Computed values

Compound; Space group; Case; Functional; Remark; Isotropic hyperfine parameter a(⁶⁹Ga) [MHz]; Anisotropic part (A∥ − a_iso)/2 of the ⁶⁹Ga hyperfine interaction [MHz]
wurtzite GaN; P63mc, hexagonal; P_N–Li_Ga center, charge +1, spin 1/2, about C1 symmetry, nucleus: Ga with 3 N at 1.88 to 1.90 Å, 2.94 Å from the atom with the most spin; r²SCAN on HSE06 geometries; "this charge is never the stable one; the isotropic part lacks core polarization; in a test radical the isotropic part was over 25% off the all-electron value"; 8.48; 7.89